At the HSE level, a Si vacancy near the interface of SiO2 on 4H-SiC(1-100) (0.2 Å into the 4H-SiC from interface 2, at a site bonded to 3 C + 1 O) (remark: one site in one model; one charge is only metastable; this method missed its lab check) shows a vertical -3 → -4 trap level referenced to the VBM of 4H-SiC of 4.06 eV, a Franck-Condon relaxation energy in charge state -4 after the vertical transition from -3 of 0.36 eV, a vertical -4 → -3 trap level referenced to the VBM of 4H-SiC of 3.30 eV, a Franck-Condon relaxation energy in charge state -3 after the vertical transition from -4 of 0.41 eV and a ΔQ (-3/-4) of 1.1 amu^½ Å.